Calculated properties

Compound; System; Theory; Remark; Areal density of contacts from the film's Zr to the electrode's O [per nm²]; Shortest length of contacts from the film's Zr to the electrode's O [Å]; Mean length of contacts from the film's Zr to the electrode's O [Å]; Areal density of contacts from the film's Hf to the electrode's O [per nm²]; Shortest length of contacts from the film's Hf to the electrode's O [Å]; Mean length of contacts from the film's Hf to the electrode's O [Å]
shorted metal-ferroelectric-metal structure of Pca2_1 Hf₀.₅Zr₀.₅O₂(001) with O-terminated RuO₂(100) as top and bottom electrodes; 8 cation planes thick, ordered alloy, rutile RuO2 strained to fit the film, abrupt single-domain model, polarization counted from cubic fluorite, with 1 O removed for each outermost cation at its top interface, polarized toward the top interface, at the interface that the polarization points toward; r2SCAN+rVV10; "not checked against measurements; an electrode reconstructed; the film reconstructed here"; 13.9; 2.00; 2.16; 10.1; 2.01; 2.08